DFT results

Compound, System, Functional, Shortest bond length Ru-Ru [Å], Longest bond length Ru-Ru [Å], Bond length Ru-F (to the adsorbate) [Å]
Ru(0001) surface with a 1/4 ML p(2×2) oxygen adlayer in hcp hollow sites, "surface Ru atom (bonded to 9 Ru, and to F of the adsorbate; 1.2 Å below the adsorbate-free surface's top heavy atom) beside intact adsorbed HF, coverage 0.99 per nm²", r2SCAN+rVV10, 2.57, 2.72, 2.40